Computed values

Ga1 N4 Sc2 Y1 (space group Pmm2, no. 25) by HSE => density 4.386 g/cm³, mean distance to the nearest neighbour 2.058 Å, lattice constant a 3.452 Å, lattice constant b 7.052 Å, lattice constant c 4.737 Å, mean distance from the Sc site to its 4 nearest neighbours 2.102 Å
Mg1 O1 Sc3 (space group Pm-3m, no. 221) by DFT-LDA => energy of formation -1.45 eV/atom
orthorhombic GeS (space group Pnma), +1.5% shear strain between [010] and [100] by r2SCAN+rVV10 => energy relative to the unstrained cell 0.368 meV/atom, shear stress 0.362 GPa
Fe2SnPb (space group Imm2) by SevenNet-l3i5 (machine-learned potential) => energy of formation 0.13 eV/atom
Pb2 S1 Se2 Sn2 Te1 (space group Cm, no. 8), +0.8% [010] uniaxial strain by HSE (remark: without LO-TO splitting) => top optical phonon 179 cm-1
Ag2 Bi1 Cl6 K1 (space group R-3, no. 148) by r²SCAN (remark: doubtful) => hole mass (harmonic mean over directions) 4.043 m_e
F5 Ga1 Na2 (space group P4/mmm, no. 123) by r2SCAN+SOC => volume 14.3 Å³/atom
CsCdTlCl6 (space group P312), -1.5% biaxial strain in the (0001) plane by r²SCAN => energy relative to the unstrained cell 1.487 meV/atom, mean in-plane stress, positive in tension -0.455 GPa